We ran DFT (r2SCAN) on Ba4Nb10O25 (space group I-4) and found that its total magnetic moment per atom is 0.00 Bohr magnetons per atom.

When Hf2RuPd (space group Fm-3m) is calculated with DFT-PBE, the total magnetic moment per atom is 0.00 Bohr magnetons per atom.

When ZrCu2Zn (space group Fm-3m) is calculated with r²SCAN+rVV10, the total magnetic moment per atom is 0.00 Bohr magnetons per atom.

When Ra2SbTe2F3 (space group Aem2) is calculated with r²SCAN+rVV10, the total magnetic moment per atom is 0.00 Bohr magnetons per atom.

When YFe2B2 (space group I4/mmm) is calculated with DFT (r2SCAN) (remark: the magnetic order is undecided), the total magnetic moment per atom is 0.59 Bohr magnetons per atom.

We ran DFT (r2SCAN) on MoTc3AlB4 (space group Pmm2) and found that its total magnetic moment per atom is 0.00 Bohr magnetons per atom.

When Li2BeSe2 (space group Ibam) is calculated with r²SCAN+rVV10, the total magnetic moment per atom is 0.00 Bohr magnetons per atom.

When Hf6FeIn2 (space group P-62m) is calculated with DFT (r2SCAN), the total magnetic moment per atom is 0.00 Bohr magnetons per atom.

We ran r²SCAN+rVV10 on YInP2 (space group P3m1) and found that its total magnetic moment per atom is 0.00 Bohr magnetons per atom.

When KRu2As2 (space group I4/mmm) is calculated with r²SCAN+rVV10, the total magnetic moment per atom is 0.00 Bohr magnetons per atom.

We ran DFT (r2SCAN) on Ti3O2S4 (space group C2/m) and found that its total magnetic moment per atom is 0.00 Bohr magnetons per atom.

We ran DFT (r2SCAN) on KH3F4 (space group R3) and found that its total magnetic moment per atom is 0.00 Bohr magnetons per atom.

We ran r²SCAN+rVV10 on CsPt2S3 (space group R-3m) and found that its total magnetic moment per atom is 0.00 Bohr magnetons per atom.

We ran r²SCAN+rVV10 on Ba2NiPtO6 (space group P-3m1) and found that its total magnetic moment per atom is 0.00 Bohr magnetons per atom.

When bismuth oxysulfide (Bi2O2S) (space group Cmce) is calculated with r²SCAN+rVV10, the total magnetic moment per atom is 0.00 Bohr magnetons per atom.

We ran r²SCAN+rVV10 on NaPaXe2Br6 (space group Fm-3m) and found that its total magnetic moment per atom is 0.00 Bohr magnetons per atom.